Simulation summary

Task: estimate the RPBE//rev-vdW-DF2 result for the reaction Ru(Me-amd)2(CO)2* → Ru(Me-amd)(CO)2* + Me-amd* on Ru(10-15) precovered with 17.7 Si per nm² (1.69 nm² cell, Me-amd: N,N'-dimethylacetamidinate) (remark: the surface itself rearranges; the layer is metastable; DFT didn't follow the whole path).
Answer: Ea from the adsorbed reactant 0.48 eV and apparent activation energy relative to the gas-phase reactant 0.35 eV

Task: estimate the RPBE//rev-vdW-DF2 result for loss of the acetylacetonate ligand from Ir(acac)(CO)2* to give Ir(CO)2* + acac* on Ir(111) bearing 5.0 preadsorbed O per nm² (1.61 nm² cell, acac: acetylacetonate) (remark: only an estimate, as no saddle converged).
Answer: Ea from the adsorbed reactant 1.16 eV, apparent activation energy relative to the gas-phase reactant 0.86 eV and difference in gas-referenced transition-state energy between the covered and clean surfaces (covered − clean) 0.35 eV

Q: What does RPBE//rev-vdW-DF2 give for loss of the acetylacetonate ligand from Rh(acac)(CO)2* to give Rh(CO)2* + acac* on Rh(211) bearing 11.2 preadsorbed H per nm² (1.78 nm² cell, acac: acetylacetonate)?
A: The Ea from the adsorbed reactant is 0.40 eV, the apparent activation energy relative to the gas-phase reactant is 0.06 eV and the difference in gas-referenced transition-state energy between the covered and clean surfaces (covered − clean) is 1.35 eV.